Calculations on Ga2TeS2 (I4_1md, tetragonal) with HSE06+D3 yield a formation energy of -0.68 eV/atom.
With r2SCAN, we obtain for Gd11Al20SbO48 (F222, orthorhombic) a formation energy of -3.43 eV/atom.
Calculations on ordered Mg0.2Hg0.8Te (I-4, tetragonal) with r2SCAN yield a formation energy of -0.37 eV/atom.
With r2SCAN+rVV10, we obtain for HoY3O6 (Ia-3, cubic) a formation energy of -3.94 eV/atom.